{"formula": "glassy Zr₂Al₂O₇", "case": "reaction Zr-O + HCl → Zr-Cl + H-O of one molecule with one Zr-O bond, one 2.18 Å bond taken as typical, Zr (attacked, 7 O neighbours) and O (leaving, 1 Al and 3 Zr neighbours at 99°, 99° and 131° to the bond), bare site before the molecule comes", "xc": "r²SCAN+rVV10", "remark": "a learned potential made the glass", "Bader effective charge of the Zr being attacked [e]": 2.68, "net atomic charge of the leaving O from Bader analysis [e]": -1.48}